DFT results

CoRuS4 in P2_1/c, monoclinic was studied in r2SCAN+SOC, where its Co orbital moment for magnetization along [2 0 −3] equals 0.051 Bohr magnetons, its Ru orbital moment for magnetization along [2 0 −3] equals 0.001 Bohr magnetons, its orbital magnetic moment of cobalt with spins along the b axis equals 0.027 Bohr magnetons and its orbital magnetic moment of ruthenium with spins along the b axis equals 0.006 Bohr magnetons.
Mn on Sc's site in cubic Sc2O3 in Ia-3 (site 24d at 0.29 0 0.25, in the growth that favours it most) was studied in r2SCAN with HSE06 band edges, where its defect formation energy at the valence band maximum (q = 0) equals 0.53 eV.
a film of CuZn (110) on SiO2 (111) (α-cristobalite type) was studied in r2SCAN+rVV10 with HSE06 band edges, where its electron injection barrier equals 2.94 eV.
Within r2SCAN+rVV10 with HSE06 band edges, Gd on La's site in La2MgZnTe5 in Cmc21 (site 4a at 0 0.13 0.38, in the growth that favours it most) is found to have a defect formation energy at mid-gap of 0.22 eV.
Within hybrid DFT (HSE06), tin-site manganese in Cu2ZnSnSeS3 in P1, triclinic is found to have an ε(0/−) − E_v of 0.22 eV, an E_c − ε(0/−) of 0.93 eV, an ε(−/2−) − E_v of 0.73 eV and an E_c − ε(−/2−) of 0.43 eV.
Within r2SCAN+SOC, HfVSi2O7 in C2 is found to have a local orbital moment on V with [0.13 0 1] as the spin quantisation axis of -0.030 Bohr magnetons.
Within r2SCAN+U, Ag2MnTeO6 in R3 (at 600 K) is found to have a phonon thermal conductivity (κ_ph) of 1.3 W m-1 K-1, an isotopically pure κ_ph of 1.3 W m-1 K-1, a phonon thermal conductivity for a grain size of 100 nm of 1.2 W m-1 K-1, a lattice thermal diffusivity α_L of 0.43 mm²/s, an isochoric volumetric heat capacity of 3.02 MJ/(m³ K) and a heat-capacity-weighted phonon–phonon linewidth in per cent of frequency of 6.4.
The 197Au Mössbauer spectrum of KAuTe in P6_3/mmc, hexagonal was studied in r2SCAN+rVV10, where its QS(Au) equals 4.09 mm/s, its EFG V_zz (Au) equals 38.6 ×10²¹ V/m² and its asymmetry parameter η of the Au EFG tensor equals 0.00.
rhombohedral TlBiS2 (0001)/cubic Rb2PtCl6 (111) was studied in r2SCAN+rVV10 with HSE06 band edges (remark: this method missed its lab check), where its conduction band lineup (TlBiS2 measured from Rb2PtCl6) equals -0.13 eV.
The 193Ir Mössbauer spectrum of Y3IrIn3Si2 in P-62m, hexagonal was studied in DFT (r2SCAN), where its QS(Ir) equals 1.10 mm/s, its EFG V_zz (Ir) equals 7.14 ×10²¹ V/m² and its asymmetry parameter η of the Ir EFG tensor equals 0.00.
Electrons in MgZn4Te5 in P3m1 was studied in HSE06+SOC, where its thermoelectric power at 600 K and a carrier density of 1e+18 cm⁻³ equals -354 μV/K, its thermoelectric power at 600 K and a carrier density of 1e+19 cm⁻³ equals -182 μV/K and its thermoelectric power at 600 K and a carrier density of 1e+20 cm⁻³ equals -99 μV/K.
SrAu2In5 in Immm was studied in DFT (r2SCAN), where its magnitude of C_Q(Au) equals 104 MHz and its highest NQR transition frequency for Au equals 56.2 MHz.
K2EuCuCl6 in P-1, triclinic was studied in r2SCAN+U+rVV10, where its E_form equals -2.0 eV atom⁻¹.
Arsenic-site tungsten in tetragonal As2O5 (4a position, fractional coordinates 0.1, 0.1, 0, equilibrated with the crystal's decomposition phases) was studied in r2SCAN with HSE06 band edges (remark: further charges may be stable), where its defect formation energy at the valence band maximum (q = +1) equals -1.86 eV and its defect formation energy at the valence band maximum (q = 0) equals 0.99 eV.
The 193Ir Mössbauer spectrum of La5Ir2Au2 in Cmce was studied in DFT (r2SCAN), where its QS(Ir) equals -2.26 mm/s, its EFG V_zz (Ir) equals -13.9 ×10²¹ V/m² and its asymmetry parameter η of the Ir EFG tensor equals 0.56.
Tantalum-site tungsten in M'-YTaO4 in P2/c, monoclinic (optimal growth conditions for forming the defect) was studied in r2SCAN with HSE06 band edges, where its defect formation energy at mid-gap equals -0.71 eV.
The 193Ir Mössbauer spectrum of IrAuZn2 in P4/mmm, tetragonal was studied in DFT (r2SCAN), where its QS(Ir) equals 1.33 mm/s, its EFG V_zz (Ir) equals 8.59 ×10²¹ V/m² and its asymmetry parameter η of the Ir EFG tensor equals 0.00.
Within hybrid DFT (HSE06), Se vacancy in Cu2HgSiTe2Se2 in C2 is found to have an ε(0/−) − E_v of 0.64 eV and an E_c − ε(0/−) of 0.20 eV.
ZnTiN2 in Pna21 was studied in DFT (r2SCAN), where its root-mean-square displacement of Zn along one axis at 298 K equals 0.080 Å, its root-mean-square displacement of Ti along one axis at 298 K equals 0.065 Å and its root-mean-square displacement of N along one axis at 298 K equals 0.075 Å.
Within DFT (r2SCAN), aragonite-type SrCO3 (absolute temperature 300 K) is found to have a heat-capacity-weighted phonon–phonon linewidth in per cent of frequency of 1.8.
a vertical phosphorene/PbBi2Te4 heterostructure of monolayers was studied in r2SCAN+rVV10 with HSE06 band edges (remark: this method failed a lab check: barrier for holes), where its valence band lineup (PbBi2Te4 measured from phosphorene) equals -0.145 eV.
Within DFT (r2SCAN), YPtCu in Cmcm, orthorhombic is found to have an EFG V_zz (Pt) of 15.6 ×10²¹ V/m² and an asymmetry parameter η of the Pt EFG tensor of 0.79.
Within DFT (r2SCAN), the 197Au Mössbauer spectrum of PtAg3Au4 in I4/mmm, tetragonal is found to have a QS(Au) of -0.64 mm/s, an EFG V_zz (Au) of -5.90 ×10²¹ V/m² and an asymmetry parameter η of the Au EFG tensor of 0.33.
A nitrogen vacancy in α-TiNBr in Pmmn, orthorhombic was studied in hybrid DFT (HSE06) (remark: further charges may be stable), where its ε(3+/2+) − E_v equals 1.14 eV, its E_c − ε(3+/2+) equals 0.46 eV, its ε(2+/+) − E_v equals 1.23 eV, its E_c − ε(2+/+) equals 0.37 eV, its ε(+/0) − E_v equals 1.59 eV and its E_c − ε(+/0) equals 0.01 eV.